First-principles data

According to r²SCAN with HSE06 band edges, a Si_i center in B-Nb2O5 (remark: a lower state may be missing; a further charge may be stable) has a most positive stable charge of 4 e and a minimum stable charge state of 2 e.
According to r²SCAN with HSE06 band edges, S on O's site in WO3 (P21/c) (on the 4e site with 2 W neighbours at a mean 1.97 Å) (remark: a lower state may be missing; a further charge may be stable) has a most positive stable charge of 6 e and a minimum stable charge state of 0.00 e.